Computed values

According to r2SCAN + harmonic transition-state theory, an O3≡Si• dangling bond near the SiO2/Si0.5Ge0.5(001) interface, with the Si0.5Ge0.5 pseudomorphically strained to Si (3.6 Å into the amorphous SiO2 from interface 2, total charge 0, reaction: Si-Cl + H2O → Si-OH + HCl) (remark: one path at one site in one model; only H's modes are counted, with one too many at the saddle; no tunnelling; not checked against measurements) has a KIE (k_H/k_D) of the reverse reaction at 125 °C of 0.4 and a KIE (k_H/k_D) of the reverse reaction at 400 °C of 0.6.